{"compound": "OH-terminated α-cristobalite SiO2(101) with 4.9 single Si-OH groups per nm²", "system": "band of the O-H stretch of weakly hydrogen-bonded OH bonded to Si (one mode per cell) at the reacting site before the step O-SiMe3* + InMe3 → O-InMe2* + SiMe4 (earlier: SiMe3(NMe2) binds at O-H and loses NMe2 as HNMe2), 1.6 nm² cell", "method": "PBEsol", "remark": "such values missed their lab check in r2SCAN+rVV10", "harmonic frequency [cm⁻¹]": 3601}
{"compound": "aminated monoclinic HfO2(001) with 3.8 bridging NH2 and 3.8 bridging OH per nm²", "system": "band of the scissor of NH2 bonded to two Hf (2 modes per cell) at the reacting site after the step N-H* + HfCl4 → N-HfCl3* + HCl, 1.1 nm² cell", "method": "r2SCAN+rVV10", "remark": "such values missed their lab check in r2SCAN+rVV10; the product may have lower forms", "intensity-weighted band center in the harmonic approximation [cm⁻¹]": 1569, "harmonic wavenumber ν̃ of the deuterated analogue (D instead of H) [cm⁻¹]": 1153}
{"compound": "β-Si3N4(0001) surface terminated with 6.0 NH2 and 6.0 NH per nm²", "system": "band of the symmetric N-C stretch of CH3 bonded to N (one mode per cell) at the reacting site after the step N-Hf(NH2)(NMe2)2* + NH3 → N-Hf(NH2)2(NMe2)* + HNMe2 (earlier: Hf(NMe2)4 binds at N-H and loses NMe2 as HNMe2, then NH3 replaces the grafted group's NMe2 with NH2, releasing HNMe2), 1.5 nm² cell", "method": "r2SCAN+rVV10", "remark": "such values missed their lab check in r2SCAN+rVV10; the product may have lower forms", "harmonic frequency [cm⁻¹]": 972, "harmonic wavenumber ν̃ of the deuterated analogue (D instead of H) [cm⁻¹]": 836}